Calculated properties

Ti₉MnGe₇ [P3̄1m, trigonal], long dopant–dopant distance | DFT (r2SCAN) | minimum distance between the two manganese atoms 4.414 angstrom